First-principles data

According to rev-vdW-DF2, an ordered monolayer of the carboxylic acid C9H18O2 (R-COOH → RCOO* + ½ H2, R = octyl) on pristine Ta(110) (surface density 4.35 molecules per nm², 1 in each cell) (remark: this kind of calculation missed its lab check; such tilts were far too large; a carboxylate has bent over, and binds through its carbon too) has a tilt angle of the tails relative to the surface normal of 39 deg.
According to LC-ωPBE-D3(BJ)/SMD//B3LYP-D4, the aqueous reaction HF + H10N6Si4 (SMILES N1[SiH]2N[SiH]3N[SiH]1N[SiH](N2)N3) → H11FN6Si4 (SMILES N[SiH]1N[SiH]2N[SiH](F)N[SiH](N1)N2) (undissociated molecules at 1 mol/L in pure water, no explicit solvent) (remark: checked against only a few measurements; the continuum hydrates HF too weakly) has a reaction Gibbs energy Δ$_{r}$G at 25 °C of -132.2 kJ mol⁻¹.
According to PBE0-D3(BJ)/SMD//B3LYP-D4, the oxidation of the Ge–Si bond in Ge(OSiH$_{3}$)$_{3}$-SiH$_{3}$ (a cluster model of native-oxide-covered SiGe) by aqueous peracetic acid (extra explicit H2O: 3, etchant: 1 mol/L, reaction type: multistep oxidation) (remark: this method missed its lab check; no saddle was found, so a constrained structure stands in for it) has a Gibbs free energy of the first transition state (Si-O bond formation) relative to the separated reactants at 25 °C of 36.4 kJ mol⁻¹.
At the HSE06 ΔSCF on r2SCAN+rVV10 geometries level, an O atom (bonded to C and Si of the surface; accepting an H bond from O) of reacted atomic O (turned into CH3O (with CH3 from the slab, on Si)) on α-cristobalite SiO2(101) with 2.4 OSiMe3 and 2.4 OH per nm² (coverage 0.61 per nm²) (remark: not checked against measurements; one of several forms of this termination; other products may be lower) shows a XPS chemical shift of O 1s vs. O bonded to 2 H in H$_{2}$O(g) of -2.57 eV.
According to ωB97M-V//ωB97X-D3(BJ), gaseous BH3(PMe3) (name: trihydrido(trimethylphosphine)boron) has an energy of the optimised cation relative to the vertically ionised molecule of -1.19 eV.
According to LAK on r2SCAN geometries, a Zn atom (neighbours O at 1.89, 1.90 and 1.95 Å; H at 1.74 Å; nearest metal Zn at 2.70 Å; 1.74 Å from the defect) at interstitial H (charge 0; as H on metal; nearest metals Zn at 1.7 Å, Zn at 1.9 Å, In at 2.1 Å, In at 2.7 Å and Zn at 3.1 Å) in a-InZnO (In:Zn = 1:3) (remark: a learned potential made the glass; the structure isn't a minimum in HSE06; the isotropic part lacks core polarization; this form is never the stable one in HSE06) has an isotropic part of the ⁶⁷Zn hyperfine interaction of -30.9 MHz, a smallest-magnitude principal value of the ⁶⁷Zn hyperfine tensor of -15.7 MHz, an intermediate-magnitude principal value of the ⁶⁷Zn hyperfine tensor of -33.9 MHz and a principal value of A(⁶⁷Zn) with the largest magnitude of -43.1 MHz.
At the LAK on r2SCAN geometries level, an In atom (bonded to 5 O; 3.60 Å from the defect) at an O vacancy holding two H (charge +2; as one H on metal and a hydroxyl; the missing O was bonded to 1 In and 2 Ga; nearest metals Ga at 1.9 Å, Ga at 2.1 Å, In at 2.3 Å, Zn at 2.9 Å and Zn at 3.1 Å) in InGaZnO$_{4}$ in the amorphous phase (remark: such values missed their lab check, which had only other elements; a learned potential made the glass; includes a lasting rearrangement of the glass) shows a ¹¹⁵In quadrupolar coupling constant C_Q of -110 MHz.
According to HSE, interstitial H near the interface of SiO2 on Si0.5Ge0.5(001) strained to Si (2.1 Å into the Si0.5Ge0.5 from interface 1, bonded to 2 Si at charge +1, bonded to 1 Si at charge -1, Fermi level at the VBM of Si0.5Ge0.5, against H2 molecules) (remark: one site in one model; includes a wider rearrangement of the stack; not checked against measurements) has a formation energy for a defect charge of 0 of 1.48 eV.
At the HSE level, the point defect Vac$_\text{O}$ in m-HfO$_{2}$ (O sublattice position coordinated by 4 Hf atoms, mean separation 2.20 Å, total spin magnetization 0 μB (charge state 0), 1 μB (charge state -1)) (remark: from an extrapolated curve; such barriers missed their lab check, and real ones can be far lower) shows a classical barrier for electron capture at charge state 0 (configuration-coordinate diagram) of 0.04 eV and an activation barrier for capture of an electron at charge 0, Marcus model of 0.05 eV.
At the r2SCAN+rVV10 level, the band of the Si-Cl stretch of Cl bonded to Si (mixed with the motion of the slab's own bonds; one mode per cell) at the reacting site after the step HfCl4 → HfCl3* + Cl* on bare Si(100), with buckled dimers (p(2×2)) (1.2 nm² cell) (remark: the product may have lower forms) shows a ⟨d⟩ of the stretching bonds of 2.074 Å and a Cartesian interatomic force constant along the bond of 13.7 eV/Å².
According to DLPNO-CCSD(T)/CBS//B3LYP-D4 plus ωB97M-V/SMD solvation, the aqueous cleavage of the Si-O bond of Si(SiH3)3-OH (a cluster model of silicon) by F⁻ (plus 3 explicit H2O, etchant conc. 1 M, proceeding associatively) (remark: this method missed its lab check; the change with temperature is unreliable) has a log10 of the pseudo-first-order Eyring rate constant per bond in s⁻¹ at 80 °C and 1 mol/L etchant of -2.5.
At the HSE level, In substitutional at the Te site of freestanding single-layer 2H-MoTe$_{2}$ (remark: such sites, shapes and spins missed their lab check) shows a net magnetic moment from spin at q = +1 of 0.0 Bohr magnetons, a nearest-neighbor distance of the In atom (to Mo) in the +1 charge state of 3.52 Å, an In Bader charge, charge state +1 of 0.47 e, a net magnetic moment from spin at q = 0 of 3 Bohr magnetons, a nearest-neighbor distance of the In atom (to Mo) in the 0 charge state of 2.95 Å and an In Bader charge, charge state 0 of 0.35 e.
At the RPBE//r2SCAN+rVV10 level, the initially bare monoclinic ZrO$_{2}$ ($\bar{1}$11) surface at a HBr coverage of 1.5 nm⁻² (in-plane supercell area: 1.33 nm2) shows a shift of the vacuum level from the unmodified surface, relative to the potential deep in the slab of 0.34 eV.
At the r²SCAN level, the point defect In$_\text{Al}$ in CuAl$_{2}$ [#140] shows a relaxation volume V$_{rel}$ calculated with a supercell of 192 lattice sites of 8.2 Å³, a shortest defect–Cu distance of 2.65 Å, a distance of the In defect atom from the centre of its site of 0.11 Å and a Q$_{Bader}$(In), defect atom of -0.09 e.
At the r2SCAN-D4//ωB97X-D3(BJ) level, the TaCl$_{3}$(OH)⁺ + Cl + 2e⁻ channel in electron ionization of gaseous TaCl$_{4}$(OH) (remark: not checked against measurements) shows a thermochemical onset at 0 K of 10.58 eV.
At the HSE level, Mg and Ti co-doped wurtzite AlN (25% and 25% of cation sites, respectively) (single-domain, fully relaxed Al$_{24}$Mg$_{12}$Ti$_{12}$N$_{48}$ supercell, one special quasi-random structure) (remark: the same calculation in r2SCAN+rVV10 missed its lab check) shows a piezo coefficient d33 of 16.0 pm/V, a piezo coefficient d31 of -5.7 pm/V, a piezo coefficient d15 of -1.8 pm/V and a substrate-clamped piezoelectric response d33,f along c of 9.40 pm/V.
According to GGA-PBEsol, N on the O site of an amorphous Al$_{2}$O$_{3}$ film stacked between Pt(111) electrodes (1.1 angstrom from the electrode's outer atomic plane at interface no. 1, bonding partners 2 Al and 1 Pt, 9.9×10¹³ per square centimetre) (remark: one site in one model; the defect moves or rebonds away from this site; includes a wider rearrangement of the stack; not checked against measurements) has an E$_{f}$ at the electrode's E$_{F}$ (N$_{2}$ and O$_{2}$ molecule references) of 3.50 eV.
At the CCSD(T)//ωB97X-D3(BJ) level, the gas-phase dissociative ionization e⁻ + TiMe → Ti + CH3⁺ + 2 e⁻ (remark: not checked against measurements; a ground state's spin is unsure) shows a thermochemical onset at 0 K of 11.80 eV.
At the HSE level, C_i near the SiO$_{2}$/4H-SiC interface, polar (0001) and (000-1) faces (0.6 Å into the amorphous SiO2 from interface 2, the C face, (000-1), of 4H-SiC against SiO2, bonded to 1 C + 2 O at charge +2, bonded to 1 C + 1 H + 1 O + 1 Si at charge -2) (remark: one site in one model; includes a wider rearrangement of the stack; this method missed its lab check) shows a thermodynamic transition level ε(+2/0) relative to the 4H-SiC valence band maximum of 0.47 eV, a +2/0 ionization level below the CBM of 4H-SiC of 2.67 eV, a +2/0 CTL referenced to the VBM of amorphous SiO$_{2}$ of 2.79 eV and a trap level (+2/0) below E$_{C}$ of a-SiO$_{2}$ of 4.68 eV.
According to transition-state theory on optB88-vdW//r2SCAN+rVV10, the reaction Hf(NMe2)4 → C8H23HfN4* + H* (by C-H scission; Hf(NMe2)4 = tetrakis(dimethylamido)hafnium) at a full inhibitor layer of trimethoxy(propyl)silane (bound by Si(nPr)(OMe)3 → SiC5H13O2* + CH2O* + ½ H2; 2.0 per nm²) on bare W(110) surface (supercell area 1.48 nm², p$_{gas}$ = 10 Pa) (remark: not checked against measurements; an unconfirmed saddle; the inhibitors move aside, over an unknown barrier; with estimated vibrations) has an activation energy of the reaction from the adsorbed state, from the local Arrhenius slope at 250 °C of 1.34 eV, a log10 of the rate constant from the adsorbed state in s⁻¹ at 250 °C of -4.4, a log k$_{b}$ (base 10, backward reaction, s⁻¹) at 250 °C of 5.8 and a log10 of the probability of reaction per gas-surface collision at 250 °C of -14.1.
According to harmonic transition-state theory on rev-vdW-DF2, the surface reaction SiH$_{3}$F_ads → SiH$_{2}$F_ads + H_ads on single-crystal Mo(111) (remark: this method missed its lab check on barriers; it probably has a faster way to split) has a log10 k$_{fwd}$ (s⁻¹) at 200 °C of 12.7, a log10 k$_{fwd}$ (s⁻¹) at 300 °C of 12.7, a log10 k$_{fwd}$ (s⁻¹) at 400 °C of 12.8, a log10(k$_{rev}$/s⁻¹) at 300 °C, per site at unit coverages of -0.4 and a log10 of the reactive sticking probability at 300 °C of 0.0.
At the r2SCAN+rVV10 level, (tert-butyl)(dimethylamino)dimethylsilane adsorbed on bare Ru(0001) surface (1.01 nm² periodic slab model) shows a minimum interatomic distance between N of the adsorbed molecule and Ru of the substrate surface of 2.41 Å, a largest Si-N bond stretch on adsorption of 5 % and a Bader charge of the adsorbate of 0.03 e.
According to r²SCAN, As$_\text{N}$–H$_\text{i}$ in GaN (charge -1, Cs symmetry, local vibrational mode: the 2nd highest of 3) has a harmonic frequency shift on replacing the defect's hydrogen with deuterium of -365.3 cm-1 and a ν(H)/ν(D) (harmonic, H → D at the defect) of 1.370.
According to PBEsol + a wind-force scattering model, the exchange of a host Si atom with a neighboring Si vacancy in TiSi$_{2}$ [#70] (2.79 Å hop along (0.5, -0.18, 0) in crystal coordinates, cell axes labeled in order of increasing length) (remark: the same calculation in r2SCAN missed its lab check; its sign is often wrong in transition metals) has an electron-wind parameter K = ρZ_wind for I ∥ jump vector, counted negative when the wind drives the atom along the electron flow of -273 uOhm cm.
According to r²SCAN, an In atom (bonded to 5 O; to 6 O without the defect; 2.35 Å from the defect) at an O vacancy holding one H (charge +1; as H on metal; the missing O was bonded to 3 In and 1 Ga; nearest metals Ga at 1.8 Å, In at 2.2 Å, In at 2.3 Å, In at 2.3 Å and In at 3.4 Å) in non-crystalline In–Ga–Zn oxide with [In]:[Ga]:[Zn] = 5:1:3 (remark: not checked against measurements; a learned potential made the glass; without the cell's charged background, about 0.2 eV higher per unit of positive charge; with the core hole its sign may differ) has an In 1s binding energy shift without final-state effects, relative to the In average in the defect-free film of 0.50 eV and an initial-state contribution to the In 1s binding energy shift, referenced to the same atom with no defect present of 0.27 eV.
According to HSE06 on r2SCAN geometries, an O atom (bonded to 3 Ga; 3.45 Å from the defect) at interstitial H (charge -1; as a hydroxyl; nearest metals Ga at 2.5 Å, Ga at 2.6 Å, Ga at 2.6 Å, Ga at 2.7 Å and Ga at 3.0 Å) in Ga$_{2}$O$_{3}$ in the amorphous phase (remark: such values missed their lab check; a learned potential made the glass; metals trap two of the electrons, and in HSE06 such forms are almost never as stable as charge +1) has a C_Q (e²qQ/h) of ¹⁷O of 6.29 MHz.
At the r²SCAN level, an O atom (bonded to 2 In and 2 Zn; 2.74 Å from the defect) at an O vacancy (charge +2; the missing O was bonded to 2 Ga and 1 Zn; nearest metals Ga at 1.7 Å, Zn at 1.9 Å, Ga at 1.9 Å, Zn at 3.3 Å and In at 3.3 Å) in non-crystalline In–Ga–Zn oxide with [In]:[Ga]:[Zn] = 1:1:2 (remark: such values missed their lab check; a learned potential made the glass; the structure isn't a minimum in HSE06; includes a lasting rearrangement of the glass) shows a C_Q (e²qQ/h) of ¹⁷O of -1.63 MHz and an EFG tensor asymmetry of 0.62.
According to rev-vdW-DF2//r2SCAN+rVV10, SiMe3(OMe) adsorbed on bare anatase TiO2(101) (coverage 0.86 per nm², intact) (remark: not checked against measurements) has a ΔE$_{ads}$ (negative means binding) of -0.92 eV.
According to r²SCAN, InAs (F-43m) with Si replacing 3.7% of the As atoms (6.6×10²⁰ cm⁻³) (regular array of uncharged dopant atoms, r2SCAN+rVV10-optimized cell of the undoped host, spin-orbit effects omitted) (remark: not checked against measurements) has a rigid-band Fermi energy measured downward from the valence band edge of the dopant-free host at matched hole density of 0.203 eV and a N(E$_{F}$) of the undoped host with rigid bands at the same hole concentration of 5e+21 per eV per cm³.
According to DFT-LDA, anatase TiO2 with 1 Hf for Ti in 8 formula units ((101) film at 0% biaxial strain, space group P-42m, the ideal anatase cell's axes) (remark: the same calculation in PBEsol on the r2SCAN+rVV10 structure missed its lab check) has a high-frequency dielectric constant along a of 6.53, a high-frequency relative permittivity ε$_{∞}$ in the b direction of 6.53 and a high-frequency dielectric constant along c of 5.91.
At the HSE06-D3(BJ)//r2SCAN+rVV10 level, the reaction Cl* + H* → HCl(g) (recombinative desorption) at the two atoms of one dimer (Si-Cl and Si-H) on H-terminated Si(001)-(2×1) apart from the reaction site, with one subsurface Ge atom directly below the reaction site (2.36 nm² simulation cell) (remark: r2SCAN+rVV10 missed its lab check on barriers; no saddle was found) shows a forward activation energy of 3.01 eV.
At the r²SCAN level, an In atom (neighbours O at 2.04, 2.06, 2.07 and 2.08 Å; nearest metal In at 3.31 Å; 2.78 Å from the defect) at an O vacancy (charge +1; the missing O was bonded to 2 In, 1 Ga and 1 Zn; nearest metals In at 1.9 Å, Zn at 2.2 Å, Ga at 2.3 Å, In at 2.8 Å and Zn at 3.7 Å) in non-crystalline In–Ga–Zn oxide with [In]:[Ga]:[Zn] = 2:1:3 (remark: not checked against measurements; a learned potential made the glass; this method's Ga and In couplings were 30 to 70% too small in two measured radicals; the isotropic part lacks core polarization; this form is never the stable one in HSE06) shows an A$_{iso}$(¹¹⁵In) of 73.6 MHz, a smallest-magnitude principal value of the ¹¹⁵In hyperfine tensor of 69.9 MHz, an intermediate-magnitude principal value of the ¹¹⁵In hyperfine tensor of 70.6 MHz and a principal hyperfine parameter A$_{ii}$ of ¹¹⁵In (largest in magnitude) of 80.4 MHz.